DFT results

1. hafnium nitride [Fm-3m, cubic], unsupported nanowire of diameter 1.28 nm with its axis along [110], made, 36 atoms per repeat, as Hf18N18: r2SCAN meta-GGA (remark: not checked against measurements; magnetic here, unlike the bulk, perhaps spuriously) excess energy over the bulk crystal (0 K) 0.546 eV/atom, excess energy per nominal surface area (0 K) 2.45 J/m²